An O atom (bonded to 2 Ga and 1 Zn at 1.83 to 1.94 Å) in amorphous InGaZnO4 of low density (4.75 g/cm³) (defect-free, quenched sample 3) was studied in HSE06 on r2SCAN geometries (remark: such values missed their lab check; a learned potential made the glass), where its ¹⁷O quadrupole coupling constant (C_Q) equals 4.74 MHz.
Within r2SCAN with semicore states, an O atom (bonded to 2 Ga and 1 Zn at 1.82 to 1.99 Å) in amorphous multicomponent oxide with In, Ga and Zn cations in a mole ratio of 2:2:1 (non-defective cell, melt-quench realization 4) (remark: such values missed their lab check; a learned potential made the glass) is found to have a ¹⁷O quadrupole coupling constant (C_Q) of 5.16 MHz.
An O atom (bonded to 2 In and 1 Ga; 3.73 Å from the defect) at an O vacancy (charge 0; the missing O was bonded to 4 In; nearest metals In at 1.7 Å, In at 2.3 Å, In at 2.6 Å, In at 2.7 Å and Ga at 3.4 Å) in amorphous multicomponent oxide with In, Ga and Zn cations in a mole ratio of 10:1:1 was studied in HSE06 on r2SCAN geometries (remark: such values missed their lab check; a learned potential made the glass; it may ionize in a larger cell), where its ¹⁷O quadrupole coupling constant (C_Q) equals 4.65 MHz.
Within r2SCAN meta-GGA, an O atom (bonded to 4 In; 2.53 Å from the defect) at an O vacancy holding one H (charge -1; as H on metal; the missing O was bonded to 2 In and 1 Zn; nearest metals Ga at 1.1 Å, Zn at 1.8 Å, Zn at 2.0 Å, In at 3.3 Å and Zn at 3.4 Å) in amorphous multicomponent oxide with In, Ga and Zn cations in a mole ratio of 3:1:1 (remark: such values missed their lab check; a learned potential made the glass; it may ionize in a larger cell; metals trap two of the electrons, and in HSE06 such forms are almost never as stable as charge +1) is found to have a ¹⁷O quadrupole coupling constant (C_Q) of 1.98 MHz and a quadrupolar asymmetry parameter η_Q of 0.54.
Within LAK on r2SCAN geometries, an O atom (bonded to 3 In and 1 Ga; 2.71 Å from the defect) at interstitial H (charge -1; as H on metal; nearest metals In at 1.9 Å, In at 2.0 Å, In at 2.4 Å, Ga at 2.7 Å and Ga at 3.2 Å) in indium gallium oxide (amorphous, 2 In per 1 Ga) (remark: such values missed their lab check; a learned potential made the glass; usually not the lowest form at this charge) is found to have a ¹⁷O quadrupole coupling constant (C_Q) of -3.18 MHz.
An O atom (bonded to 3 Ga; to 4 Ga without the defect; 2.19 Å from the defect) at an O vacancy (charge +2; the missing O was bonded to 3 Ga; nearest metals Ga at 2.1 Å, Ga at 2.4 Å, Ga at 3.0 Å, Ga at 3.2 Å and Ga at 3.5 Å) in a-Ga2O3 was studied in HSE06 on r2SCAN geometries (remark: such values missed their lab check; a learned potential made the glass; the structure isn't a minimum in HSE06; includes a lasting rearrangement of the glass), where its ¹⁷O quadrupole coupling constant (C_Q) equals 7.01 MHz.
An O atom (bonded to 1 Ga and 2 Zn; 1.91 Å from the defect) at interstitial H (charge -1; as a hydroxyl; nearest metals Ga at 2.5 Å, In at 2.7 Å, Ga at 2.8 Å, In at 3.0 Å and Zn at 3.1 Å) in amorphous multicomponent oxide with In, Ga and Zn cations in a mole ratio of 1:1:2 was studied in HSE06 on r2SCAN geometries (remark: such values missed their lab check; a learned potential made the glass; the structure isn't a minimum in HSE06; metals trap two of the electrons, and in HSE06 such forms are almost never as stable as charge +1; includes a lasting rearrangement of the glass), where its ¹⁷O quadrupole coupling constant (C_Q) equals 3.01 MHz.
Within r2SCAN with semicore states, an O atom (bonded to 3 In and 1 Zn at 2.05 to 2.20 Å) in indium zinc oxide (amorphous, 1 In per 1 Zn) (non-defective cell, melt-quench realization 2) (remark: such values missed their lab check; a learned potential made the glass) is found to have a ¹⁷O quadrupole coupling constant (C_Q) of 1.27 MHz.
Within r2SCAN meta-GGA, an O atom (bonded to 2 In and 2 Zn at 1.99 to 2.17 Å) in amorphous multicomponent oxide with In, Ga and Zn cations in a mole ratio of 2:1:2 (non-defective cell, melt-quench realization 2) (remark: such values missed their lab check; a learned potential made the glass) is found to have a ¹⁷O quadrupole coupling constant (C_Q) of -2.21 MHz and a quadrupolar asymmetry parameter η_Q of 0.36.
An O atom (bonded to 3 In and 1 Zn; 3.35 Å from the defect) (the lower in coupling of 2 such) at interstitial H (charge -1; as a hydroxyl; nearest metals Zn at 2.4 Å, Zn at 2.4 Å, Zn at 2.5 Å, In at 2.8 Å and In at 2.9 Å) in amorphous multicomponent oxide with In, Ga and Zn cations in a mole ratio of 3:1:2 was studied in r2SCAN meta-GGA (remark: such values missed their lab check; a learned potential made the glass; metals trap two of the electrons, and in HSE06 such forms are almost never as stable as charge +1), where its ¹⁷O quadrupole coupling constant (C_Q) equals -2.92 MHz and its quadrupolar asymmetry parameter η_Q equals 0.67.
Within r2SCAN meta-GGA, an O atom (bonded to 3 In and 1 Zn; 3.10 Å from the defect) at an O vacancy (charge +2; the missing O was bonded to 4 In; nearest metals In at 2.1 Å, In at 2.2 Å, In at 2.3 Å, In at 2.3 Å and In at 3.4 Å) in indium zinc oxide (amorphous, 5 In per 1 Zn) (remark: such values missed their lab check; a learned potential made the glass; includes a lasting rearrangement of the glass) is found to have a ¹⁷O quadrupole coupling constant (C_Q) of 5.92 MHz and a quadrupolar asymmetry parameter η_Q of 0.19.
An O atom (bonded to 1 In, 1 Ga and 1 Zn; 3.81 Å from the defect) at interstitial H (charge -1; as a hydroxyl; nearest metals Ga at 2.4 Å, In at 2.7 Å, In at 2.8 Å, Ga at 3.1 Å and Zn at 3.4 Å) in amorphous multicomponent oxide with In, Ga and Zn cations in a mole ratio of 1:3:2 was studied in r2SCAN meta-GGA (remark: such values missed their lab check; a learned potential made the glass; metals trap two of the electrons, and in HSE06 such forms are almost never as stable as charge +1), where its ¹⁷O quadrupole coupling constant (C_Q) equals 5.21 MHz and its quadrupolar asymmetry parameter η_Q equals 0.59.
Within HSE06 on r2SCAN geometries, an O atom (bonded to 2 In and 2 Zn; 2.76 Å from the defect) at an O vacancy holding one H (charge -1; as H on metal; the missing O was bonded to 1 In and 2 Zn; nearest metals Zn at 1.8 Å, In at 2.1 Å, Zn at 2.8 Å, Zn at 2.8 Å and Zn at 3.0 Å) in amorphous multicomponent oxide with In, Ga and Zn cations in a mole ratio of 1:3:6 (remark: such values missed their lab check; a learned potential made the glass; it may ionize in a larger cell; metals trap two of the electrons, and in HSE06 such forms are almost never as stable as charge +1) is found to have a ¹⁷O quadrupole coupling constant (C_Q) of -2.35 MHz.
An O atom (bonded to 3 In; 3.54 Å from the defect) at an O vacancy (charge 0; the missing O was bonded to 4 In; nearest metals In at 1.6 Å, In at 1.8 Å, In at 2.2 Å, In at 2.5 Å and In at 3.6 Å) in a-In2O3 was studied in LAK on r2SCAN geometries (remark: such values missed their lab check; a learned potential made the glass), where its ¹⁷O quadrupole coupling constant (C_Q) equals 4.00 MHz.
Within r2SCAN meta-GGA, an O atom (bonded to 3 Zn; 2.98 Å from the defect) at an O vacancy (charge +2; the missing O was bonded to 4 Zn; nearest metals Zn at 2.1 Å, Zn at 2.3 Å, Zn at 2.3 Å, Zn at 2.4 Å and Zn at 2.9 Å) in gallium zinc oxide (amorphous, 1 Ga per 5 Zn) (remark: such values missed their lab check; a learned potential made the glass) is found to have a ¹⁷O quadrupole coupling constant (C_Q) of 5.22 MHz and a quadrupolar asymmetry parameter η_Q of 0.53.
Within LAK on r2SCAN geometries, an O atom (bonded to 4 Zn; 3.50 Å from the defect) at an O vacancy (charge 0; the missing O was bonded to 1 In and 3 Zn; nearest metals Zn at 1.6 Å, Zn at 1.7 Å, In at 2.2 Å, Zn at 2.6 Å and Zn at 3.1 Å) in indium zinc oxide (amorphous, 1 In per 5 Zn) (remark: such values missed their lab check; a learned potential made the glass) is found to have a ¹⁷O quadrupole coupling constant (C_Q) of -2.55 MHz.
An O atom (bonded to 1 In, 1 Ga and 1 Zn; 3.58 Å from the defect) at an O vacancy (charge 0; the missing O was bonded to 2 In and 2 Zn; nearest metals In at 1.7 Å, In at 2.2 Å, Zn at 2.2 Å, Zn at 2.6 Å and In at 3.4 Å) in amorphous multicomponent oxide with In, Ga and Zn cations in a mole ratio of 4:2:3 was studied in HSE06 on r2SCAN geometries (remark: such values missed their lab check; a learned potential made the glass), where its ¹⁷O quadrupole coupling constant (C_Q) equals 5.24 MHz.
An O atom (bonded to 1 In and 3 Zn; 3.82 Å from the defect) at an O vacancy holding one H (charge +1; as H on metal; the missing O was bonded to 4 In; nearest metals In at 1.9 Å, In at 2.3 Å, In at 2.3 Å, In at 2.4 Å and In at 3.8 Å) in amorphous multicomponent oxide with In, Ga and Zn cations in a mole ratio of 5:1:6 was studied in r2SCAN meta-GGA (remark: such values missed their lab check; a learned potential made the glass), where its ¹⁷O quadrupole coupling constant (C_Q) equals -2.18 MHz and its quadrupolar asymmetry parameter η_Q equals 0.81.
Within r2SCAN meta-GGA, an O atom (bonded to 2 In and 2 Zn; 2.97 Å from the defect) at interstitial H (charge -1; as H on metal; nearest metals Zn at 1.6 Å, In at 2.3 Å, In at 2.5 Å, Zn at 2.8 Å and In at 3.1 Å) in indium zinc oxide (amorphous, 1 In per 2 Zn) (remark: such values missed their lab check; a learned potential made the glass; the structure isn't a minimum in HSE06; usually not the lowest form at this charge; includes a lasting rearrangement of the glass) is found to have a ¹⁷O quadrupole coupling constant (C_Q) of 3.11 MHz and a quadrupolar asymmetry parameter η_Q of 0.24.
Within HSE06 on r2SCAN geometries, an O atom (bonded to 3 Ga; 3.27 Å from the defect) at an O vacancy holding two H (charge 0; as two H on metals; the missing O was bonded to 3 Ga; nearest metals Ga at 1.6 Å, Ga at 2.2 Å, Ga at 3.1 Å, Zn at 3.2 Å and Ga at 3.3 Å) in amorphous Ga-Zn oxide (Ga:Zn = 2:1) (remark: such values missed their lab check; a learned potential made the glass) is found to have a ¹⁷O quadrupole coupling constant (C_Q) of 4.81 MHz.
Within HSE06 on r2SCAN geometries, an O atom (bonded to 4 In; 3.60 Å from the defect) at interstitial H (charge -1; as a hydroxyl; nearest metals Zn at 2.3 Å, In at 2.5 Å, Ga at 2.6 Å, In at 2.8 Å and In at 3.4 Å) in amorphous In-Ga-Zn oxide (In:Ga:Zn = 3:2:1) (remark: such values missed their lab check; a learned potential made the glass; it may ionize in a larger cell; metals trap two of the electrons, and in HSE06 such forms are almost never as stable as charge +1) is found to have a ¹⁷O quadrupole coupling constant (C_Q) of 2.67 MHz.
An O atom (bonded to 4 In; 2.81 Å from the defect) at interstitial H (charge -1; as H on metal; nearest metals In at 1.8 Å, Ga at 2.0 Å, Ga at 2.6 Å, Zn at 2.8 Å and In at 3.4 Å) in amorphous multicomponent oxide with In, Ga and Zn cations in a mole ratio of 5:1:3 was studied in r2SCAN meta-GGA (remark: such values missed their lab check; a learned potential made the glass; usually not the lowest form at this charge), where its ¹⁷O quadrupole coupling constant (C_Q) equals -2.45 MHz and its quadrupolar asymmetry parameter η_Q equals 0.87.
Within HSE06 on r2SCAN geometries, an O atom (bonded to 2 In, 1 Ga and 1 Zn; 3.06 Å from the defect) at interstitial H (charge -1; as H on metal; nearest metals Zn at 1.6 Å, Zn at 1.8 Å, In at 2.9 Å, Zn at 3.0 Å and In at 3.3 Å) in amorphous In-Ga-Zn oxide (In:Ga:Zn = 1:1:4) (remark: such values missed their lab check; a learned potential made the glass; usually not the lowest form at this charge) is found to have a ¹⁷O quadrupole coupling constant (C_Q) of -2.76 MHz.
An O atom (bonded to 2 In and 2 Ga; to 1 In and 2 Ga without the defect; 2.35 Å from the defect) at interstitial H (charge -1; as H on metal; nearest metals Ga at 1.7 Å, In at 2.0 Å, Ga at 3.3 Å, In at 3.3 Å and In at 3.4 Å) in indium gallium oxide (amorphous, 1 In per 1 Ga) was studied in LAK on r2SCAN geometries (remark: such values missed their lab check; a learned potential made the glass; usually not the lowest form at this charge), where its ¹⁷O quadrupole coupling constant (C_Q) equals 2.75 MHz.